wurtzite GaN (#186), Cd-vacancy pair (Cd_Ga–V_N), charge +1, spin 1/2, about Cs symmetry, nucleus: Ga with 3 N at 1.89 Å, 3.24 Å from the atom with the most spin by r2SCAN on HSE06 geometries (remark: this charge is never the stable one; the isotropic part lacks core polarization; in a test radical the isotropic part was over 25% off the all-electron value) => isotropic hf interaction constant a of ⁶⁹Ga -21.1 MHz, ⁶⁹Ga anisotropic hyperfine parameter b (A∥ = a + 2b) 19.3 MHz
β-Ga2O3 (C2/m), Cd on Ga's site, charge +1, spin 1, on the Ga site with 6 O at a mean 2.00 Å, about Cs symmetry, nucleus: Ga with 4 O at 1.82 to 1.89 Å, 3.33 Å from the atom with the most spin by DFT-HSE06 (remark: the isotropic part lacks core polarization) => isotropic hf interaction constant a of ⁶⁹Ga -16.0 MHz, ⁶⁹Ga anisotropic hyperfine parameter b (A∥ = a + 2b) 0.33 MHz
zincblende GaAs (#216), Au atom occupying a Ga lattice site (Au_Ga), charge 0, spin 1, about C3v symmetry, nucleus: Ga with 4 As at 2.45 to 2.47 Å, 3.99 Å from the atom with the most spin, mean of 6 alike by r2SCAN on HSE06 geometries (remark: the ground state is unsure; sensitive to the k-mesh; the isotropic part lacks core polarization; in a test radical the isotropic part was over 25% off the all-electron value) => isotropic hf interaction constant a of ⁶⁹Ga -2.37 MHz, ⁶⁹Ga anisotropic hyperfine parameter b (A∥ = a + 2b) 2.63 MHz
zinc-blende GaP (F-43m), S on P's site next to a vacancy of Ga, charge -1, spin 1/2, about Cs symmetry, nucleus: Ga with 4 P at 2.33 to 2.38 Å, 2.33 Å from the atom with the most spin, mean of 2 alike by r2SCAN on HSE06 geometries (remark: the isotropic part lacks core polarization; in a test radical the isotropic part was over 25% off the all-electron value) => isotropic hf interaction constant a of ⁶⁹Ga -36.0 MHz, ⁶⁹Ga anisotropic hyperfine parameter b (A∥ = a + 2b) 1.12 MHz